Computed values

gaseous InH(OMe)⁻, singlet, anion of: hydrido(methoxo)indium / ωB97X-D3(BJ) / centre-to-ligand In–H distance: 1.909 Å / In–O distance: 2.115 Å / H–In–O angle: 93 °
gaseous InH(NH2)2, name: diamidohydridoindium / ωB97X-D3(BJ) / centre-to-ligand In–H distance: 1.700 Å / centre-to-ligand In–N distance: 2.009 Å / H–In–N angle: 123 ° / angle between two In–N bonds: 113 °
gaseous InH2(OH2)⁺, singlet, cation of: aquadihydridoindium / ωB97X-D3(BJ) / centre-to-ligand In–H distance: 1.665 Å / In–O distance: 2.269 Å / angle between two In–H bonds: 164 ° / H–In–O angle: 98 °